Simulation summary

With PET-OMat-S (machine-learned potential), we obtain for orthorhombic Fe₁₃In₂Ga (Amm2, #38) a K0 of 125 GPa.
Calculations on orthorhombic TiMnSb (Pnma, #62) with PET-OMat-S (machine-learned potential) yield a K0 of 87 GPa.
With PET-OMat-S (machine-learned potential), we obtain for rhombohedral CaLa₂P (R3̄m, #166) a K0 of 23 GPa.
Calculations on rhombohedral GaAl₃P₃Bi (R3m, #160) with HISS yield a K0 of 81 GPa.
Calculations on orthorhombic ordered CuIn₀.₂₅Ga₀.₂₅Al₀.₅S₂ (Amm2, #38) with SevenNet-0 (machine-learned potential) yield a K0 of 71 GPa.
Experimentally, MnTe2 (pyrite, Pa-3) has a bulk modulus of 32.4 GPa. Calculations on trigonal MnTe₂ (P3̄m1, #164) with r2SCAN+rVV10 yield a K0 of 35 GPa.
Calculations on orthorhombic AgAu₅Cu (Imm2, #44) with EAM (force field) yield a K0 of 153 GPa.
Calculations on YZr5N6 (C2/m) with PET-OMat-S (machine-learned potential) yield a K0 of 222 GPa.
With SevenNet-l3i5 (machine-learned potential), we obtain for orthorhombic Y₃BiO₄Se₂ (Amm2, #38) a K0 of 79 GPa.
Calculations on tetragonal Ag₂TlAlS₄ (I4̄, #82) with DFT-LDA yield a K0 of 70 GPa.
Calculations on orthorhombic Y₂ZrCo₂ (Immm, #71) with DFT (PBEsol) yield a K0 of 95 GPa.
With HSEsol, we obtain for tetragonal Sc₄AsP₂Se (P4/mmm, #123) a K0 of 105 GPa.
With PET-OMAD-S (machine-learned potential), we obtain for monoclinic HfNbTa₆C₄ (Cm, #8) a K0 of 211 GPa.
Calculations on β-RbSiH₃ with PET-OMAD-S (machine-learned potential) yield a K0 of 11 GPa.
With PET-OMAD-S (machine-learned potential), we obtain for Ga6NP4As (R3) a K0 of 85 GPa.
In the lab, KN3 (I4/mcm) shows a bulk modulus of 18.6 GPa. Calculations on tetragonal KN₃ with PET-OMat-S (machine-learned potential) yield a K0 of 20 GPa.
With PET-MAD-S 1.6 (machine-learned potential), we obtain for CaScTaIr2 (I-4m2) a K0 of 117 GPa.
Calculations on BaMg2PtAu (I4mm) with DFT (PBEsol) yield a K0 of 60 GPa.
Calculations on orthorhombic Ni₃Ge₂ (Pmma, #51) with MACE-MPA-0 (machine-learned potential) yield a K0 of 149 GPa.
With MACE-MPA-0 (machine-learned potential), we obtain for orthorhombic ZnTeO₃ (Pnma, #62) a K0 of 98 GPa.
With r2SCAN+D3(BJ), we obtain for trigonal Hg₃In₂GaTe₃I₃ (P31m, #157) a K0 of 20 GPa.
With DFT (PBEsol), we obtain for ZrCo4Ge6 (I-42m) a K0 of 156 GPa.
Calculations on triclinic CsHg₂TlTeSe₃ (P1, #1) with DFT (PBEsol) yield a K0 of 14 GPa.
With HSE06 hybrid DFT, we obtain for triclinic Ta₁₀IrPd (P1̄, #2) a K0 of 227 GPa.